First-principles data

Q: What does r2SCAN-D4/SMD//B3LYP-D4 give for the aqueous cleavage of the Si-O bond of Si(OSiH3)2(NH2)-OSiH3 (a cluster model of silicon oxynitride) by H3PO4 (3 further explicit waters, etchant at 1 mol/L, associative path) (remark: this method missed its lab check)?
A: The free energy ΔG of the reaction intermediate referenced to infinitely separated reactants (adduct, 25 °C) is -25.7 kJ/mol.

Q: What does r2SCAN+rVV10 give for the reaction Y(OCH3)2* + F* → Y vacancy + YF(OCH3)2(g) at a top Y atom (originally bonded to 3 O and 3 F) on fluorinated bixbyite Y<sub>2</sub>O<sub>3</sub>(111), F areal density 3.1 × 10¹⁴ cm⁻² (1.94 nm² supercell) (remark: not checked against measurements)?
A: The energy to desorb the etch product is 8.77 eV.

Task: estimate the ωB97M-V//ωB97X-D3(BJ) result for the vapor-phase conversion of ScBr<sub>3</sub> and SiH<sub>2</sub>Cl<sub>2</sub> into ScHBr<sub>2</sub> and SiHBrCl<sub>2</sub> by exchange of ligands.
Answer: quantum tunnelling correction factor at 100 °C from the Eckart model for the highest transition state 1, quantum tunnelling correction factor at 200 °C from the Eckart model for the highest transition state 1, quantum tunnelling correction factor at 300 °C from the Eckart model for the highest transition state 1 and quantum tunnelling correction factor at 400 °C from the Eckart model for the highest transition state 1

Q: What does rev-vdW-DF2 give for C<sub>2</sub>H<sub>4</sub>/HfN(100) with mixed Hf/N termination?
A: The shortest adsorbate-to-substrate C–Hf bond distance is 2.29 Å, the C–H bond distance in the adsorbate is 1.11 Å and the C-C bond length of the adsorbed species is 1.56 Å.

Task: estimate the r2SCAN result for Zn at the Ga position paired with a F interstitial defect in wurtzite GaN (charge -1, Cs symmetry, local vibrational mode: the 6th highest of 6, mainly a stretch of Zn-F, in a phonon gap).
Answer: fractional contribution of the defect's fluorine atom to the kinetic energy of the mode 0.59, fraction of the mode's kinetic energy on an N atom 2.48 Å from the defect's F (larger fraction of 2 such atoms) 0.08, mode kinetic energy fraction on N at 2.48 Å from the defect F atom (lower value of 2 such neighbors) 0.08, kinetic energy distribution (KED) fraction for one zinc atom 1.97 Å from the defect's fluorine 0.07 and angle of the mode eigenvector to the crystallographic c axis at the defect's fluorine atom 43 degrees

Q: What does HSE06 give for Br at the O position in C-type O<sub>3</sub>Sc<sub>2</sub> (remark: an unsure finite-size correction; the carriers may be the host's own; a charge may not be stable; the host's gap may be too narrow; this method missed its lab check)?
A: The (5+/3+) CTL above the VBM is 0.52 eV and the (5+/3+) CTL below the CBM is 5.20 eV.

Q: What does DD-PBE0 on HSE06 geometries give for Sr at the Zr position paired with a vacancy on the O sublattice in monoclinic O<sub>2</sub>Zr (charge -1, spin 1/2, on the O site with 3 Zr at a mean 2.09 Å, about C1 symmetry, nucleus: Zr with 6 O at 2.00 to 2.28 Å, 3.59 Å from the atom with the most spin) (remark: hardly checked against measurements for such a metal; the orbital term is left out, and may be large; the isotropic part lacks core polarization)?
A: The ⁹¹Zr dipolar hyperfine term T (A∥ = a<sub>iso</sub> + 2T) is -13.5 MHz.

Task: estimate the r2SCAN result for vanadium interstitial in amorphous Ti<sub>42</sub>Si<sub>8</sub>N<sub>50</sub> (inserted into the largest voids, then relaxed, average over sites) (remark: this method missed its lab check; a learned potential made the glass; single hops understate the barrier to diffusion).
Answer: migration barrier of the lowest-energy single hop, relative to its starting site 1.34 eV and insertion energy at the transition state of the easiest hop, with respect to bulk V 0.78 eV

Task: estimate the r2SCAN+rVV10//rev-vdW-DF2 result for H abstraction from SiH<sub>4</sub>* forming SiH<sub>3</sub>* and H* on Ir(111) functionalized with 1.9 acac per nm² (1.61 nm² cell, acac: acetylacetonate) (remark: not checked against measurements; an adsorbed state may be short-lived; it may split as it lands; a bond is so stretched that an adsorbate may be little more than its pieces).
Answer: energy of reaction with all species adsorbed separately -2.69 eV

Q: What does rev-vdW-DF2 give for the elementary step cyclo[CH(O)CHCHCHCH]* + O* -> cyclo[CCHCH(O)CHCH]* + OH* on the Rh(100) surface?
A: The C-H bond length in the transition state (breaking bond) is 1.40 Å, the H-O bond length in the transition state (forming bond) is 1.33 Å, the magnitude of the imaginary frequency at the transition state in the rigid-slab approximation is 1651 1/cm, the net atomic Bader charges summed over the adsorbate in the transition state is -1.30 e and the E<sub>ZPE</sub>(TS) − E<sub>ZPE</sub>(IS) is -0.15 eV.

Task: estimate the HSE06 (partly with r2SCAN force constants) + T-matrix and Boltzmann transport result for substitutional Mo in diamond cubic Si (Fd-3m, #227) (net charge -1, 1 unpaired e⁻, 1E20 defects/cc, temperature 300 K, relaxation-time approx., free-carrier scattering omitted) (remark: the same calculation in r2SCAN missed its lab check on dopants that give free carriers; leaves out scattering by the defect's spin or reorientation; from a small supercell, whose images affect the defect strongly; the force constants are rough).
Answer: frequency up to which the spectral thermal conductivity integrates to 50% of κ<sub>lat</sub> 1.5 THz and phonon mean free path ℓ at which the normalised accumulated κ is 50% 1300 nm

Q: What does DD-RSH-CAM give for vanadium at the B position in BN (F-43m, #216) (remark: this method missed its lab check on levels)?
A: The ZPL energy for electron capture by the +1 charge state is 4.48 eV, the structural relaxation energy after a defect of charge +1 captures an electron is 0.57 eV, the avg. phonon energy (e⁻ capture at q = +1) is 132 meV, the lower bound on the Huang–Rhys factor S for electron capture in charge state +1 is 4.3, the classical ΔE<sub>b</sub> for nonradiative electron capture at charge +1 is 6.66 eV and the PL band maximum ħω_max for radiative capture of a CBM electron in charge state +1 is 3.91 eV.

Q: What does PBEsol ΔSCF on r2SCAN+rVV10 geometries give for a C atom (in C2H5Zn; bonded to 3 H and C) of reacted ZnEt2 (split into C2H5Zn (on O) and C2H5 (on Zn)) on hydroxylated (0001) surface of wurtzite ZnO with 5.6 bridging OH groups per nm² (0.92 nm⁻² coverage) (remark: not checked against measurements; the slab has an unscreened polarization field; other products may be lower)?
A: The shift in C 1s core-electron binding energy from that of C bonded to 3 H and C in gas-phase ZnEt2 is -2.23 eV.

Task: estimate the HSE06 result for a Mn interstitial defect in diamond-cubic Ge (at the measured lattice, charge +1, spin 2, about C3v symmetry, nucleus: Ge with 4 Ge at 2.43 to 2.44 Å, 5.02 Å from the atom with the most spin, mean of 3 alike).
Answer: net spin within the atom's Voronoi cell 0.009 electrons, s-orbital spin population in the atom's PAW sphere 0.002 electrons and atomic p spin population ρ<sub>p</sub> (PAW sphere) 0.006 electrons

Task: estimate the optB86b-vdW on r2SCAN geometries result for a Be interstitial defect in NV (P-6m2, #187) (remark: not checked against measurements; a structure wasn't relaxed in its final electronic state).
Answer: solution energy of Be relative to bulk Be 1.90 eV

Task: estimate the LAK on r2SCAN geometries result for an O atom (bonded to 1 Ga and 2 Zn; 2.64 Å from the defect) at an O vacancy holding one H (charge +1; as H on metal; the missing O was bonded to 1 Ga and 2 Zn; nearest metals Ga at 1.7 Å, Zn at 2.0 Å, Zn at 2.1 Å, Ga at 3.0 Å and Zn at 3.4 Å) in non-crystalline Ga-Zn oxide of metal composition Ga:Zn = 1:2 (remark: such values missed their lab check; a learned potential made the glass; the sign means little, as η is near 1).
Answer: ¹⁷O C_Q -3.49 MHz

Task: estimate the r2SCAN-D4//ωB97X-D3(BJ) result for gaseous Pt(NH2)(acac) (name: (acetylacetonato)(amido)platinum) (remark: not checked against measurements).
Answer: IP_vert 7.66 eV, adiabatic ionisation potential (AIP) 7.35 eV, vertical electron affinity (VEA) 0.28 eV, adiabatic EA 0.92 eV and vertical photodetachment energy of the anion 1.88 eV

Q: What does optB88-vdW//rev-vdW-DF2 give for the splitting of surface-bound SiH<sub>2</sub>I<sub>2</sub> into surface-bound SiHI<sub>2</sub> and H on the Co/Si-terminated (100) face of CoSi already carrying 20.5 adsorbed cobalt atoms per square nanometer (supercell area of 1.17 nm²) (remark: the same calculation in rev-vdW-DF2 missed its lab check on clean surfaces' barriers; the saddle is mainly another motion than the bond's breaking; it binds differently on the clean surface; the clean surface's value is doubtful; further bonds break past the saddle)?
A: The ΔΔE_TS (covered − clean, each vs. gas phase) is 0.47 eV.

Task: estimate the ωB97X-D3(BJ) result for gaseous NiF(iPr-amd) (name: (N,N'-diisopropylacetamidinato)fluoronickel).
Answer: zero-point energy correction 6.738 eV

Task: estimate the HSE06 ΔSCF on r2SCAN+rVV10 geometries result for a Hf atom (in a molecule with no bond to the surface; bonded to 4 N) of intact adsorbed Hf(NEt2)4 on hydroxylated α-Al<sub>2</sub>O<sub>3</sub>(0001) surface with 15.3 bridging OH groups per nm² (0.73 nm⁻² coverage) (remark: its lab check passed, but had no case like this; its calibration, in a metal, may not carry over; less sure for a transition metal in a compound).
Answer: Hf 4f7/2 binding energy (referenced to the vacuum level of the adsorbate-free surface, calibrated to one measured line) 19.57 eV

Q: What does harmonic transition-state theory on RPBE//rev-vdW-DF2 give for the reaction Zr(CH3O)(MeCp)2(CH3)* + H* → Zr(CH3O)(MeCp)(CH3)* + MeCpH* on Al-terminated D023-ZrAl3(110) (MeCpH: 1-methylcyclopentadiene) (remark: the path may rise further; only an estimate, as no saddle converged)?
A: The log10 of the site-normalized forward rate constant in s⁻¹ at unit coverages, 200 °C is -6.8, the log10 of the site-normalized forward rate constant in s⁻¹ at unit coverages, 300 °C is -3.2, the log10 of the site-normalized forward rate constant in s⁻¹ at unit coverages, 400 °C is -0.8 and the log10 of the reverse rate constant in s⁻¹ at 300 °C, per site at unit coverages is -4.5.

Task: estimate the PBEsol result for the band of the antisymmetric Si-N stretch of N bonded to Hf and two Si (one mode per cell) at the reacting site before the step N-HfCl3* + N2H4 → N-HfCl2(NHNH2)* + HCl (earlier: HfCl4 binds at N-H and loses Cl as HCl) on (0001) surface of β-Si<sub>3</sub>N<sub>4</sub> bearing 6.0 NH<sub>2</sub> and 6.0 NH per square nanometer (1.5 nm² surface cell) (remark: such values missed their lab check in r2SCAN+rVV10).
Answer: band position (harmonic approximation) 1032 1/cm

Task: estimate the r2SCAN+rVV10 result for one Ar atom in amorphous phase of Hf<sub>2</sub>Si<sub>2</sub>O<sub>5</sub>N<sub>2</sub> (at rest in the deepest energy well of a single cell, centered 2.4 Å from the closest atom of the undisturbed matrix, with a closest contact of 2.75 Å between Ar and O) (remark: a learned potential made the glass; the energy may include a settling of the glass).
Answer: net charge on the Ar atom by Bader partitioning -0.01 e, maximum atomic displacement of the glass 0.36 Å and deformation energy of the glass 0.18 eV

Q: What does r2SCAN give for a Zn atom (bonded to 4 O; to 5 O without the defect; 2.55 Å from the defect) at an O vacancy holding one H (charge +1; as H on metal; the missing O was bonded to 4 Zn; nearest metals Zn at 1.9 Å, Zn at 2.0 Å, Zn at 2.0 Å, Zn at 2.6 Å and In at 3.0 Å) in non-crystalline In-Zn oxide of metal composition In:Zn = 1:5 (remark: not checked against measurements; a learned potential made the glass; without the cell's charged background, about 0.2 eV higher per unit of positive charge; with the core hole its sign may differ)?
A: The initial-state ΔBE(Zn 1s) vs. the Zn mean in the defect-free film is 0.40 eV and the initial-state contribution to the Zn 1s binding energy shift, referenced to the same atom with no defect present is 0.39 eV.

Q: What does PBEsol ΔSCF on HSE06 geometries give for an N atom (bonded to 1 Al at 1.92 Å and 3 Ga at 1.94 to 1.97 Å; 3.2 Å from the defect's centre; 1.0 Å into the Al0.25Ga0.75N from the interface at the Ga face (0001) of GaN) at an N vacancy (charge +1; 1.6 Å into the GaN from the interface at the Ga face (0001) of GaN) in a stack of fully strained Al<sub>0.25</sub>Ga<sub>0.75</sub>N on (0001) GaN (remark: atoms' shifts narrowly missed their lab check; one small model of the interface; the alloy is an ordered stand-in)?
A: The defect-induced shift in the N 1s binding energy of the same atom is 0.34 eV, the initial-state term of ΔE<sub>B</sub>(N 1s) relative to the same atom in the defect-free model is 0.48 eV and the final-state contribution to the N 1s core-level shift relative to the same atom without the defect is -0.14 eV.

Q: What does HSE06 give for N at the S position paired with Ta at the W position in 2H-S<sub>2</sub>W (2H polytype, at the measured lattice, charge 0, Cs symmetry, local vibrational mode: the 3rd highest of 4)?
A: The harmonic wavenumber ν̃ is 585 1/cm.

Task: estimate the B3LYP-D4/C-PCM with no outer waters result for the water-solvated [Sn(H<sub>3</sub>SiO<sub>4</sub>)<sub>2</sub>(H<sub>2</sub>O)<sub>2</sub>] complex (seesaw, singlet, ligand bound by 2 O, protonated at O ×6; ligand, in any protonation state: silicate).
Answer: length of the tin–oxygen bond to the ligand 2.102 Å, r<sub>min</sub>(Sn–O<sub>water</sub>) 2.633 Å and greatest tin–oxygen bond length to an aqua ligand 2.643 Å

Task: estimate the ωB97X-D3(BJ) result for the post-reaction complex for the gas-phase ligand metathesis TaH<sub>2</sub>Br<sub>3</sub> + AlH<sub>3</sub> → TaH<sub>3</sub>Br<sub>2</sub> + AlH<sub>2</sub>Br (singlet spin state).
Answer: separation of the aluminum and bromine atoms between which the reaction forms a bond 2.26 Å and Mayer bond order of the Al–Br bond formed in the reaction 1.13

Q: What does PBEsol on HSE06 geometries give for O at the P position paired with Si at the Ga position in cubic GaP (charge -1, spin 1/2, about C1 symmetry, nucleus: Si with 1 O at 1.60 Å and 3 P at 2.26 to 2.36 Å, part of the defect, 3.74 Å from the atom with the most spin) (remark: this charge is never the stable one)?
A: The net spin within the atom's Voronoi cell is 0.009 electrons.

Q: What does r2SCAN on HSE06 geometries give for substitutional N paired with substitutional S in C (Fd-3m, #227) (charge +2, spin 1/2, about C3v symmetry, nucleus: C with 4 C at 1.53 to 1.55 Å, 3.17 Å from the atom with the most spin, mean of 6 alike)?
A: The net spin within the atom's Voronoi cell is 0.006 electrons.

Task: estimate the rev-vdW-DF2 result for the dissociation of adsorbed SiH<sub>2</sub>Cl<sub>2</sub> into adsorbed SiH<sub>2</sub>Cl and adsorbed Cl on the Si-terminated (111) surface of CoSi<sub>2</sub> precovered with 4.0 cyclopentadienyl (Cp) per nm² (supercell area of 1.49 nm²) (remark: this method missed its lab check on clean surfaces' barriers; the layer has a lower arrangement that the search missed; the barrier may be too low, as DFT didn't follow the whole path).
Answer: intrinsic activation energy of the surface step, from the adsorbed reactant 1.73 eV and transition-state level on the energy profile, with the gas-phase reactant as zero 1.30 eV

Q: What does DD-RSH-CAM give for a Pd interstitial defect in O<sub>6</sub>Pb<sub>2</sub>TiZr (R3m, #160)?
A: The Pd–O nearest-neighbour bond length for charge +4 is 1.97 Å, the Pd–O nearest-neighbour bond length for charge +3 is 2.00 Å, the Pd–O nearest-neighbour bond length for charge +2 is 2.00 Å, the Pd–O nearest-neighbour bond length for charge +1 is 2.18 Å and the Pd–O nearest-neighbour bond length for charge 0 is 2.13 Å.